Relaxed structures from a DFT study of these cases:
- N on O's site near the interface of amorphous Al2O3 on amorphous InGaZnO4
- N on O's site with added H near the interface of amorphous Al2O3 on amorphous InGaZnO4

They can include metastable forms and reference structures, such as a clean host or a free molecule. Learned potentials proposed many of the starting structures, and made any amorphous part.

A periodic cell (Al52Ga20HIn20NO157Zn20, charge +5, net moment 1 μB), relaxed in r2SCAN:
271
Lattice="11 0 0 0 11 0 0 0 25.6374" pbc="T T T"
Ga 8.301 3.703 0.287
O 7.563 9.423 0.286
O 0.275 9.856 0.251
In 2.582 3.89 0.466
Zn 6.895 0.193 0.612
Zn 3.507 0.542 0.667
O 5.65 7.195 0.721
Ga 5.69 5.28 1.008
In 10.934 6.078 1.016
O 8.999 5.255 1.131
In 9.418 9.033 1.07
O 5.82 3.157 1.154
In 3.537 7.444 1.16
O 1.381 7.647 1.24
O 3.841 5.294 1.438
O 9.105 2.598 1.567
Zn 0.012 2.8 1.606
O 2.987 2.143 1.736
O 3.327 9.899 1.725
O 0.403 0.877 1.759
Zn 1.466 9.627 1.814
O 0.998 4.416 2.092
O 5.898 0.183 2.416
Ga 5.838 2.021 2.518
O 9.833 7.456 2.538
O 8.876 10.441 2.59
O 6.462 5.53 2.753
Zn 8.536 5.837 2.928
Ga 10.435 0.197 3.158
O 4.221 7.693 3.171
Zn 8.904 2.802 3.431
Ga 2.913 2.019 3.54
In 4.319 9.864 3.535
O 0.563 9.655 3.592
Ga 1.713 4.837 3.689
O 7.204 2.057 3.796
O 4.675 2.659 3.836
Zn 5.027 4.64 3.768
Ga 10.949 7.875 3.936
In 6.112 7.276 4.054
O 1.192 6.522 4.201
In 7.459 10.857 4.194
O 9.593 4.366 4.353
O 10.175 1.4 4.513
O 1.709 3.089 4.534
O 3.084 0.485 4.574
O 3.331 5.107 4.625
O 6.036 9.336 4.605
O 8.037 6.823 4.75
Zn 3.099 7.088 4.722
Zn 1.704 10.169 5.12
O 6.306 4.316 5.295
Ga 6.014 2.479 5.369
Zn 10.86 3.141 5.397
O 3.147 8.908 5.369
O 8.873 10.054 5.552
O 10.695 7.975 5.774
In 8.288 4.936 5.854
O 5.117 6.791 5.898
O 6.81 0.95 6.004
In 2.853 3.91 6.388
In 8.641 8.161 6.413
O 4.486 2.509 6.47
In 9.92 0.494 6.628
Zn 3.458 0.822 6.607
Zn 0.173 6.192 6.652
O 0.865 4.407 6.822
In 4.693 8.588 6.801
O 0.837 10.517 6.805
O 9.868 2.577 7.029
Zn 5.725 5.309 7.046
O 9.239 6.227 7.285
O 6.9 8.749 7.431
Ga 0.535 8.783 7.355
O 7.397 4.196 7.603
O 1.553 7.292 7.62
O 4.474 10.535 7.604
In 6.633 10.899 7.769
O 2.605 2.176 8.024
O 4.106 4.643 7.965
O 8.618 0.409 8.323
O 10.038 8.826 8.431
In 8.115 2.509 8.526
Ga 4.415 2.738 8.491
In 0.189 3.347 8.629
O 6.007 1.819 8.787
O 4.511 8.224 8.909
Zn 8.306 5.459 8.957
O 6.207 5.975 9.055
Zn 1.805 6.367 9.248
O 0.055 1.301 9.291
In 6.61 8.015 9.386
Zn 1.878 1.127 9.556
O 9.383 3.917 9.63
Ga 4.46 9.898 9.643
Ga 4.64 5.33 9.729
O 1.502 4.382 9.935
O 6.331 10.155 9.871
O 3.654 0.502 10.008
Ga 9.938 7.947 10.045
O 1.7 9.194 10.028
O 8.308 7.091 10.226
In 9.593 0.254 10.333
O 4.38 3.538 10.29
O 3.323 6.385 10.434
O 0.325 6.875 10.486
Zn 6.199 1.164 10.648
O 8.052 1.694 10.591
H 3.604 0.727 10.959
N 1.423 9.706 11.021
Ga 2.717 3.488 11.14
O 9.895 9.397 11.243
O 2.095 1.809 11.482
O 4.202 9.287 11.507
In 9.139 3.05 11.703
Ga 4.098 7.445 11.731
In 0.83 5.483 11.896
O 5.553 6.378 12.043
Zn 7.539 6.449 12.061
O 10.14 0.989 12.338
O 5.243 1.17 12.293
O 10.969 3.633 12.407
O 8.216 4.737 12.466
O 2.699 4.61 12.573
Ga 0.899 1.387 12.812
Zn 5.08 10.328 12.803
O 8.185 8.038 13.096
Ga 9.751 9.12 13.088
O 3.072 7.518 13.24
Zn 4.432 5.059 13.264
Ga 2.073 9.075 13.355
O 7.83 2.246 13.65
O 0.373 8.308 13.559
Ga 5.967 2.119 13.667
O 1.657 10.851 13.68
O 0.04 5.709 13.799
O 5.892 3.945 13.888
Al 7.748 4.178 14.068
Al 10.927 3.983 14.235
O 6.308 10.186 14.222
O 0.588 2.263 14.397
Ga 7.076 8.53 14.432
O 9.43 10.061 14.637
In 9.336 1.197 14.82
Al 0.395 7.034 14.837
O 9.299 3.722 14.983
O 7.459 5.727 15.018
O 3.083 9.28 15.013
O 4.084 5.774 15.193
O 5.346 1.546 15.349
Al 3.597 7.568 15.275
O 5.623 7.652 15.294
Al 1.961 10.556 15.523
O 1.929 6.812 15.609
O 3.043 3.427 15.716
Al 6.168 0.041 15.802
Al 5.782 5.761 15.762
O 0.701 4.281 15.917
O 10.061 7.375 15.923
Al 2.437 5.081 15.983
Al 1.353 2.541 16.077
O 2.274 1.068 16.247
O 7.93 8.42 16.177
O 0.497 9.786 16.246
O 7.833 0.386 16.275
Al 8.487 6.558 16.273
Al 9.773 9.163 16.256
Al 4.547 2.823 16.38
O 10.467 1.897 16.611
O 5.688 4.199 16.711
Al 9.62 3.507 16.8
O 5.441 9.825 16.838
Al 6.306 8.243 17.027
O 8.847 5.117 17.244
O 6.716 6.446 17.34
O 3.93 7.717 17.29
O 7.942 2.833 17.361
Al 7.16 4.364 17.689
O 2.71 10.25 17.659
O 2.48 5.26 17.763
Al 7.851 1.171 17.864
O 4.292 2.008 17.903
Al 4.118 9.369 17.906
O 1.525 2.628 18.018
Al 0.993 9.673 17.963
Al 2.634 1.12 18.12
Al 2.68 6.907 18.323
O 10.058 9.185 18.286
O 10.296 3.548 18.526
O 1.318 8.028 18.461
Al 10.854 1.809 18.644
Al 1.153 4.338 18.634
O 6.418 0.532 18.652
O 6.681 8.514 18.744
O 0.826 0.223 18.8
O 9.276 0.863 18.824
O 0.109 5.786 18.818
Al 9.443 5.097 19.183
Al 7.175 6.818 19.222
O 8.929 6.909 19.218
Al 10.688 7.475 19.179
O 7.393 4.839 19.367
Al 5.089 1.567 19.471
Al 9.441 10.305 19.613
O 4.502 9.378 19.666
Al 6.331 9.995 19.833
O 3.324 0.944 19.854
O 3.381 6.776 19.938
O 1.859 4.258 20.325
O 0.441 1.914 20.423
O 5.89 6.438 20.396
O 5.967 2.845 20.451
O 7.97 10.153 20.499
Al 0.944 0.191 20.693
Al 6.108 4.662 20.83
Al 4.779 7.801 20.777
O 2.079 9.782 20.848
O 5.54 0.4 20.891
O 9.719 4.794 20.905
O 0.098 7.518 20.914
Al 3.736 10.554 20.941
O 10.443 10.298 21.021
Al 2.905 5.499 21.069
Al 1.266 3.008 21.456
O 6.141 8.828 21.484
O 4.337 4.605 21.663
Al 6.582 1.692 21.817
Al 10.997 5.838 21.774
Al 1.648 8.182 21.753
O 3.561 8.173 22.067
Al 7.569 9.625 22.142
O 8.258 2.346 22.244
O 1.747 6.274 22.152
O 7.18 4.858 22.314
Al 8.888 4.197 22.377
O 0.949 0.461 22.515
O 2.641 2.471 22.52
O 0.311 3.927 22.588
Al 10.586 10.213 22.836
O 3.836 10.943 22.754
Al 4.109 3.373 22.92
O 6.975 0.111 23.021
O 9.038 9.07 22.985
O 5.585 2.406 23.129
O 9.757 5.953 23.077
Al 2.42 0.845 23.297
O 0.751 8.841 23.267
Al 6.58 5.748 23.723
O 5.013 6.416 23.725
Al 4.112 7.878 23.692
Al 5.32 10.809 23.725
Al 9.248 7.462 23.762
Al 8.68 1.682 23.854
O 9.979 0.492 24.194
O 9.302 3.517 24.23
O 7.566 7.153 24.24
Al 0.097 3.861 24.298
O 5.332 9.115 24.274
O 4.053 3.454 24.7
O 2.809 8.029 24.854
O 2.123 0.482 24.961
Al 5.704 2.602 25.007
Al 1.035 8.38 24.998
O 6.703 4.595 25.119
O 1.022 5.088 25.146
O 5.171 0.778 25.241
O 7.485 1.917 25.175
O 10.27 7.633 25.223
Al 6.516 8.199 25.227
O 0.597 2.525 25.343
Al 0.413 0.686 25.486

A periodic cell (Al52Ga20HIn20NO157Zn20, charge +6), relaxed in r2SCAN:
271
Lattice="11 0 0 0 11 0 0 0 25.6374" pbc="T T T"
Ga 8.287 3.725 0.29
O 7.559 9.471 0.296
O 0.277 9.889 0.276
In 2.586 3.949 0.427
Zn 6.898 0.253 0.573
Zn 3.514 0.581 0.635
O 5.665 7.215 0.713
Ga 5.728 5.321 1.021
In 10.887 6.113 1.002
In 3.541 7.435 1.111
In 9.407 9.075 1.083
O 5.883 3.225 1.164
O 8.967 5.266 1.173
O 1.375 7.645 1.282
O 3.87 5.304 1.437
O 9.087 2.603 1.581
Zn 10.988 2.857 1.571
O 3.357 9.869 1.597
O 3.021 2.214 1.663
O 0.435 0.949 1.761
Zn 1.495 9.625 1.813
O 0.957 4.48 2.069
O 5.933 0.293 2.37
Ga 5.878 2.114 2.546
O 9.771 7.483 2.566
O 8.907 10.463 2.644
O 6.457 5.579 2.82
Zn 8.499 5.87 2.99
Ga 10.459 0.273 3.139
O 4.201 7.666 3.139
Zn 8.89 2.884 3.43
In 4.384 9.834 3.368
Ga 2.881 2.093 3.451
O 0.545 9.694 3.551
Zn 4.975 4.721 3.721
Ga 1.601 4.862 3.687
O 4.64 2.756 3.828
O 7.203 2.16 3.887
Ga 10.872 7.947 3.951
In 7.417 10.905 4.121
In 6.03 7.27 4.242
O 3.124 0.457 4.29
O 9.533 4.423 4.396
O 1.002 6.485 4.382
O 6.106 9.316 4.361
O 1.68 3.123 4.48
O 3.264 5.208 4.522
Zn 2.936 7.183 4.528
O 10.178 1.414 4.554
O 7.959 6.822 4.92
Zn 1.689 10.32 5.05
O 3.027 8.953 5.253
Ga 5.861 2.57 5.371
Zn 10.849 3.2 5.396
O 6.189 4.359 5.481
O 6.154 0.807 5.747
O 10.592 8.182 5.761
O 8.492 10.244 5.856
Zn 4.112 0.535 6.002
In 8.257 4.939 5.969
O 4.921 6.823 6.042
In 2.942 4.128 6.316
O 4.133 2.42 6.501
In 8.621 8.157 6.542
Zn 0.318 6.251 6.577
In 9.929 0.61 6.659
O 0.803 10.635 6.716
O 0.939 4.371 6.833
O 9.709 2.753 6.992
In 3.929 8.291 7.058
Zn 5.664 5.483 7.298
O 9.464 6.203 7.263
Ga 0.514 8.913 7.283
O 4.635 10.272 7.281
O 1.687 7.482 7.473
In 6.779 10.732 7.502
O 7.025 8.64 7.731
O 7.367 4.52 7.853
O 4.062 4.495 8.051
O 8.586 0.503 8.291
O 6.127 1.845 8.505
Ga 4.472 2.656 8.455
O 10.127 8.9 8.477
In 8.092 2.645 8.55
In 0.18 3.431 8.647
O 3.441 1.137 9.013
Zn 8.58 5.603 8.975
O 0.05 1.325 9.08
O 5.659 6.425 9.072
O 3.517 8.723 9.066
Ga 4.19 10.444 9.126
Zn 2.107 7.36 9.425
O 9.448 3.966 9.682
In 6.505 8.226 9.698
O 5.97 10.373 9.702
Zn 1.719 0.951 9.786
O 1.661 3.986 9.997
Ga 4.665 5.262 10.069
Ga 9.982 7.965 10.072
In 9.585 0.251 10.219
O 8.318 7.07 10.215
O 4.577 3.395 10.315
O 0.445 6.917 10.391
Zn 6.159 1.289 10.468
O 8.038 1.739 10.539
O 3.218 6.365 10.667
O 1.525 9.986 10.687
Ga 2.93 3.165 11.152
O 9.626 9.395 11.215
O 3.557 10.204 11.292
N 2.411 9.795 11.53
O 2.219 1.547 11.592
In 9.135 3.01 11.722
In 1.119 5.356 11.666
O 5.752 8.444 11.69
O 5.51 5.745 11.874
Ga 4.382 7.224 11.895
Zn 7.522 6.355 12.01
O 10.195 0.996 12.127
O 5.447 1.084 12.227
O 0.048 3.54 12.362
Zn 5.586 10.203 12.409
O 8.27 4.694 12.511
O 2.791 4.307 12.574
Ga 0.791 1.699 12.698
Ga 9.726 9.022 13.024
O 8.27 7.848 13.18
O 3.346 7.615 13.305
Zn 4.435 4.739 13.398
Ga 2.116 9.042 13.42
O 0.419 8.28 13.467
O 0.245 5.671 13.588
Ga 6.101 1.971 13.664
O 7.971 2.184 13.691
O 1.35 10.795 13.914
O 5.979 3.777 13.97
Al 7.78 4.15 14.109
H 0.411 10.569 14.075
Al 10.969 4.027 14.195
O 6.435 10.159 14.189
O 0.53 2.257 14.414
Ga 7.076 8.461 14.384
O 9.605 10.062 14.567
Al 0.451 6.965 14.71
In 9.376 1.182 14.934
O 9.356 3.821 14.996
O 7.437 5.703 15.029
O 3.105 9.31 15.019
O 4.14 5.749 15.19
Al 3.671 7.575 15.249
O 5.659 7.65 15.318
O 5.413 1.487 15.356
O 1.982 6.818 15.515
O 3.093 3.427 15.694
Al 5.801 5.771 15.839
O 10.113 7.314 15.806
Al 2.041 10.491 15.759
Al 6.229 10.981 15.769
O 0.761 4.319 15.858
Al 2.486 5.094 15.966
Al 1.383 2.569 16.067
Al 8.533 6.528 16.217
O 8.005 8.398 16.153
Al 9.82 9.1 16.195
O 7.894 0.321 16.301
O 2.289 1.097 16.266
O 0.5 9.751 16.323
Al 4.601 2.796 16.359
O 10.497 1.93 16.635
Al 9.641 3.539 16.808
O 5.705 4.194 16.753
O 5.478 9.808 16.831
Al 6.395 8.262 17.035
O 7.97 2.819 17.33
O 8.854 5.132 17.259
O 3.928 7.713 17.27
O 6.728 6.465 17.362
O 2.709 10.221 17.601
Al 7.186 4.343 17.711
O 2.484 5.282 17.744
Al 7.874 1.161 17.871
O 4.308 2.009 17.894
Al 4.143 9.357 17.889
O 1.54 2.669 18.013
Al 0.968 9.654 18.048
Al 2.642 1.161 18.131
Al 2.704 6.914 18.332
O 10.093 9.16 18.361
O 10.303 3.566 18.533
O 1.345 8.02 18.513
Al 1.173 4.366 18.642
O 6.437 0.54 18.653
Al 10.871 1.832 18.651
O 0.875 0.256 18.796
O 9.306 0.859 18.822
O 0.117 5.797 18.837
O 6.734 8.54 18.752
Al 9.454 5.106 19.215
Al 7.197 6.829 19.227
Al 10.695 7.478 19.226
O 8.943 6.906 19.265
O 7.417 4.831 19.381
Al 5.103 1.573 19.465
O 4.514 9.385 19.647
Al 9.44 10.307 19.634
O 3.338 0.946 19.843
Al 6.344 10.01 19.837
O 3.413 6.782 19.94
O 1.886 4.281 20.323
O 0.458 1.942 20.423
O 5.974 2.854 20.445
O 5.91 6.452 20.392
O 7.973 10.193 20.521
Al 0.954 0.221 20.7
Al 6.115 4.674 20.825
Al 4.795 7.811 20.777
O 2.077 9.802 20.838
O 5.543 0.409 20.89
O 9.737 4.796 20.933
Al 3.744 10.555 20.939
O 0.099 7.526 20.955
O 10.455 10.325 21.026
Al 2.925 5.521 21.076
Al 1.29 3.034 21.455
O 6.149 8.845 21.483
O 4.357 4.625 21.659
Al 6.589 1.706 21.811
Al 0.021 5.84 21.809
Al 1.652 8.204 21.761
O 3.57 8.222 22.054
O 8.262 2.37 22.241
O 1.777 6.303 22.161
Al 7.569 9.647 22.154
O 7.177 4.888 22.315
Al 8.868 4.22 22.383
O 0.952 0.492 22.515
O 2.663 2.487 22.509
O 0.371 3.976 22.595
O 3.837 10.961 22.75
Al 10.589 10.244 22.838
Al 4.126 3.392 22.909
O 6.978 0.134 23.029
O 9.045 9.101 22.989
O 5.599 2.429 23.122
O 9.769 5.97 23.105
Al 2.427 0.869 23.288
O 0.753 8.876 23.274
Al 6.574 5.792 23.714
O 5.008 6.458 23.711
Al 4.106 7.918 23.683
Al 5.319 10.844 23.722
Al 8.692 1.712 23.848
Al 9.249 7.492 23.757
O 9.986 0.52 24.202
O 9.308 3.545 24.224
O 7.564 7.197 24.232
Al 0.098 3.904 24.29
O 5.321 9.152 24.287
O 4.072 3.5 24.686
O 2.787 8.028 24.84
O 2.12 0.509 24.949
Al 5.715 2.655 24.996
Al 1.024 8.413 24.998
O 6.709 4.634 25.103
O 1.011 5.136 25.145
O 5.175 0.832 25.227
O 7.494 1.959 25.166
O 10.26 7.675 25.234
Al 6.519 8.239 25.228
O 0.599 2.565 25.333
Al 0.421 0.723 25.483

A periodic cell (Al52Ga20HIn20NO157Zn20, charge +4), relaxed in r2SCAN:
271
Lattice="11 0 0 0 11 0 0 0 25.6374" pbc="T T T"
Ga 8.274 3.736 0.313
O 7.549 9.488 0.3
O 0.273 9.919 0.259
In 2.555 3.956 0.442
Zn 6.871 0.264 0.6
Zn 3.498 0.62 0.673
O 5.678 7.219 0.73
Ga 5.685 5.308 1.04
In 10.895 6.142 1.026
In 3.538 7.469 1.111
In 9.408 9.098 1.076
O 5.839 3.22 1.17
O 8.969 5.281 1.176
O 1.37 7.693 1.185
O 3.829 5.343 1.392
O 9.054 2.631 1.619
Zn 10.96 2.878 1.602
O 3.358 9.901 1.618
O 2.979 2.239 1.712
O 0.392 0.967 1.754
Zn 1.493 9.64 1.804
O 0.951 4.485 2.09
O 5.916 0.314 2.39
O 9.771 7.504 2.53
Ga 5.868 2.143 2.584
O 8.906 10.451 2.671
O 6.435 5.535 2.82
Zn 8.518 5.866 2.99
O 4.201 7.687 3.135
Ga 10.47 0.261 3.16
In 4.363 9.856 3.416
Ga 2.852 2.149 3.512
Zn 8.925 2.834 3.503
O 0.585 9.713 3.546
Ga 1.594 4.93 3.714
O 7.198 2.16 3.911
O 4.626 2.778 3.859
Zn 4.994 4.75 3.893
Ga 10.855 7.958 3.948
O 1.15 6.662 4.088
In 6.085 7.276 4.123
In 7.402 10.925 4.145
O 3.088 0.494 4.318
O 9.579 4.39 4.447
O 6.105 9.311 4.388
O 1.641 3.191 4.537
O 10.16 1.401 4.561
O 3.245 5.23 4.616
Zn 2.981 7.229 4.627
O 8.008 6.824 4.856
Zn 1.739 10.247 5.083
O 3.215 9.008 5.321
Ga 5.831 2.565 5.426
Zn 10.872 3.226 5.525
O 6.221 4.338 5.49
O 6.089 0.796 5.744
O 10.493 8.292 5.684
O 8.409 10.269 5.906
In 8.311 5.011 5.972
O 5.062 6.743 5.952
Zn 4.015 0.596 6.062
In 2.868 4.212 6.44
O 4.081 2.476 6.537
In 8.597 8.173 6.586
In 9.953 0.489 6.662
O 0.831 10.572 6.728
In 4.568 8.438 6.945
O 9.891 2.566 7.096
O 0.909 4.35 7.085
Ga 0.477 8.815 7.198
Zn 5.693 5.387 7.311
O 9.369 6.252 7.393
O 4.59 10.452 7.406
O 1.647 7.475 7.574
O 6.807 8.625 7.595
In 6.772 10.82 7.57
O 7.436 4.392 7.767
Zn 0.274 6.066 7.888
O 4.081 4.504 8.109
O 8.636 0.468 8.339
O 10.016 8.844 8.353
O 6.143 1.875 8.483
Ga 4.431 2.617 8.506
In 8.155 2.59 8.541
In 0.256 3.105 8.804
O 4.187 8.492 9.024
Zn 8.385 5.552 9.059
O 5.909 6.179 9.14
O 3.451 1.121 9.164
Ga 4.288 10.405 9.317
O 0.177 1.082 9.365
Zn 2.332 7.659 9.389
O 9.473 3.92 9.656
In 6.371 8.192 9.679
O 6.153 10.42 9.717
O 1.756 3.838 9.985
O 0.268 6.602 9.976
Ga 9.949 7.908 9.967
Zn 1.819 0.404 10.078
Ga 4.641 5.244 10.108
O 8.251 7.124 10.201
In 9.54 0.231 10.343
O 4.62 3.358 10.344
O 1.858 9.375 10.399
Zn 6.151 1.373 10.476
O 8.047 1.75 10.566
O 3.116 6.336 10.583
Ga 2.981 2.984 11.168
O 9.777 9.33 11.167
O 3.737 10.294 11.219
N 2.866 9.207 11.42
In 1.208 5.299 11.509
O 2.189 1.439 11.697
In 9.085 3.095 11.712
Ga 4.182 7.421 11.794
O 5.786 8.429 11.763
O 5.355 5.857 11.854
Zn 7.342 6.427 11.963
O 5.431 1.197 12.222
O 10.067 0.977 12.343
O 0.012 3.53 12.298
Zn 5.458 10.276 12.342
O 2.801 4.218 12.523
O 8.167 4.771 12.451
Ga 0.738 1.673 12.709
Ga 9.743 8.954 12.97
O 8.258 7.838 13.16
Ga 2.186 9.095 13.262
Zn 4.371 4.878 13.351
O 3.295 7.473 13.376
O 0.46 8.294 13.401
O 0.397 5.665 13.489
Ga 6.034 2.079 13.659
O 7.907 2.287 13.7
O 1.304 10.793 13.89
O 5.917 3.88 13.976
H 0.376 10.509 14.008
Al 0.002 4.061 14.131
Al 7.746 4.204 14.069
O 6.373 10.184 14.131
Ga 6.979 8.474 14.261
O 0.576 2.334 14.389
O 9.582 10.048 14.476
Al 0.518 6.973 14.613
In 9.362 1.19 14.799
O 9.371 3.926 14.913
O 7.406 5.722 15.017
O 3.079 9.32 14.964
O 4.101 5.747 15.242
Al 3.625 7.572 15.217
O 5.384 1.523 15.344
O 5.641 7.659 15.294
O 1.946 6.828 15.583
Al 6.206 0.002 15.708
O 3.052 3.433 15.722
O 10.117 7.309 15.658
Al 1.985 10.479 15.7
Al 5.772 5.773 15.828
O 0.713 4.341 15.878
Al 1.362 2.576 16.047
Al 2.458 5.105 15.99
Al 9.796 9.083 16.015
Al 8.554 6.542 16.122
O 8.014 8.393 16.107
O 7.878 0.351 16.223
O 2.236 1.08 16.248
O 0.437 9.749 16.317
Al 4.577 2.818 16.355
O 10.467 1.947 16.564
Al 9.677 3.594 16.726
O 5.692 4.198 16.762
O 5.478 9.831 16.802
Al 6.405 8.278 16.987
O 8.865 5.182 17.221
O 7.991 2.857 17.269
O 3.92 7.726 17.26
O 6.695 6.476 17.356
O 2.677 10.212 17.578
Al 7.201 4.373 17.669
Al 7.885 1.19 17.794
O 2.472 5.281 17.769
Al 4.13 9.372 17.847
O 4.28 2.002 17.877
O 1.515 2.666 18.003
Al 0.924 9.649 18.04
Al 2.611 1.145 18.105
Al 2.696 6.929 18.313
O 10.295 3.586 18.494
O 1.341 8.024 18.52
O 10.122 9.159 18.477
O 6.454 0.58 18.626
Al 10.856 1.847 18.619
Al 1.15 4.372 18.639
O 6.742 8.567 18.716
O 0.863 0.265 18.789
O 9.296 0.872 18.784
O 0.107 5.812 18.869
Al 9.441 5.117 19.206
Al 7.188 6.848 19.186
Al 10.68 7.503 19.249
O 8.928 6.907 19.293
Al 5.095 1.585 19.438
O 7.421 4.826 19.355
O 4.511 9.401 19.617
Al 9.436 10.341 19.645
O 3.321 0.95 19.829
Al 6.346 10.033 19.796
O 3.411 6.791 19.927
O 1.873 4.285 20.325
O 0.439 1.96 20.412
O 5.956 2.867 20.442
O 5.91 6.462 20.363
O 7.958 10.229 20.516
Al 0.948 0.241 20.693
Al 4.791 7.824 20.744
Al 6.116 4.688 20.803
O 2.067 9.816 20.845
O 5.532 0.421 20.862
O 9.732 4.788 20.928
Al 3.739 10.565 20.921
O 0.086 7.542 20.98
Al 2.918 5.53 21.059
O 10.434 10.38 21.051
Al 1.276 3.04 21.454
O 6.145 8.851 21.46
O 4.353 4.644 21.654
Al 6.57 1.716 21.804
Al 0.015 5.846 21.799
Al 1.646 8.217 21.764
O 3.574 8.229 22.037
Al 7.554 9.662 22.138
O 8.244 2.384 22.245
O 1.775 6.31 22.154
O 7.167 4.902 22.309
Al 8.857 4.232 22.378
O 0.958 0.518 22.517
O 2.663 2.503 22.5
O 0.363 3.981 22.604
O 3.837 10.972 22.745
Al 10.585 10.27 22.847
Al 4.118 3.414 22.908
O 6.955 0.147 23.016
O 9.029 9.117 22.985
O 5.588 2.445 23.124
O 9.758 5.979 23.095
Al 2.433 0.889 23.291
O 0.751 8.897 23.276
Al 6.57 5.792 23.723
O 5.007 6.462 23.715
Al 4.119 7.928 23.665
Al 5.311 10.851 23.729
Al 9.245 7.505 23.751
Al 8.677 1.735 23.854
O 9.977 0.547 24.198
O 9.288 3.562 24.23
O 7.563 7.197 24.236
Al 0.077 3.929 24.299
O 5.337 9.155 24.276
O 4.048 3.501 24.689
O 2.809 8.071 24.817
O 2.121 0.559 24.959
Al 5.697 2.662 25.003
Al 1.031 8.423 25.002
O 6.692 4.633 25.115
O 5.157 0.837 25.232
O 7.48 1.967 25.176
O 0.99 5.159 25.151
O 10.247 7.694 25.224
Al 6.522 8.242 25.236
O 0.574 2.594 25.349
Al 0.413 0.751 25.492
